With AM05, we obtain for SnTiZr (P31m) a DOS near EF (about ±0.4 eV) of 0.811 states/eV per atom.

With DFT-r2SCAN, we obtain for Sb_{As} in Pt5MgAs (P4/mmm) (substitution level 1/4) a DOS near EF (about ±0.4 eV) of 0.420 states/eV per atom.

Calculations on Ni4Sc5Mg (P4/mmm) with DFT (LDA) yield a DOS near EF (about ±0.2 eV) of 0.768 states/eV per atom.

With DFT-HSE06, we obtain for the (001) surface plane of BiLaO4 (C2/c) (d_slab = 6.2 Å) a computed minimum direct band gap of 2.516 eV.

Calculations on Cu3KRb2As2 (R-3m) with DFT-HSE06 yield a bulk modulus K of 24 GPa.

With DFT-PBEsol, we obtain for Al3Cu (R-3m) an atomic volume of 15 A^3/atom.

With DFT-r2SCAN, we obtain for Co_{Ti} in α-AuTi (substitution level 1/16) a cell length a of 3.325 Å, a c-axis length of 6.053 Å, a mean distance between the dopant and its 14 nearest neighbours of 2.956 Å and a volume change per atom of -0.565 %.

Calculations on the (100) surface plane of ZnSr2PAs (P2_1/m) (d_slab = 7.0 Å) with DFT-r2SCAN yield a computed minimum direct band gap of 0.829 eV.

With DFT-r2SCAN, we obtain for In5AgNi2Pd2 (P3m1) a cell length a of 4.435 Å, a c-axis length of 10.88 Å, a ρ of 9.068 g/cm^3, an average distance from each atom to its closest neighbor of 2.664 Å and a minimum interatomic distance of 2.612 Å.

Calculations on As_{Si} in CoIrTiSi (F-43m) (substitution level 1/8) with DFT-PBEsol (remark: not the ground state) yield a substitution energy of 1.9 eV.

Calculations on the (100) surface of Nb5Pd2 (I4/mmm) (8.2 Å film) with rev-vdW-DF2 yield a DOS near EF (about ±0.2 eV) of 1.049 states/eV per atom.

Calculations on neutral V_{Y} (site 2 of 2) in Y2SiMoO8 (C2) (24-atom supercell) with DFT-HSE06 (remark: doubtful) yield a computed largest energy gap near the Fermi level of 1.875 eV.

With MS-PBEl, we obtain for MnMgRb2F6 (Fm-3m) a largest local magnetic moment (spin contribution) of 4.626 μB.

Calculations on the (0001) surface of Pt2NiCu9 (P-3m1) (18.8 Å film) with DFT-PBEsol yield an E_vac − EF of 5.1 eV.

Calculations on the (11-20) surface plane of WNb2CN2 (P-6m2) (d_slab = 4.4 Å) with DFT-PBEsol yield a DOS near EF (about ±0.2 eV) of 0.713 states/eV per atom.

Calculations on Au5Ag2 (C2/c) with DFT-r2SCAN yield a minimum interatomic distance of 2.882 Å.